At the r2SCAN level, an O atom (bonded to 1 In and 2 Ga; 3.37 Å from the defect) at interstitial H (charge +1; as a hydroxyl; nearest metals Ga at 2.5 Å, Ga at 2.5 Å, Zn at 2.6 Å, In at 2.9 Å and In at 3.2 Å) in a-InGaZnO₄ (low density, 4.75 g/cc) (remark: such values missed their lab check; a learned potential made the glass; the structure isn't a minimum in HSE06) shows a quadrupole coupling C_Q of ¹⁷O of 5.28 MHz and a field-gradient asymmetry η of 0.43.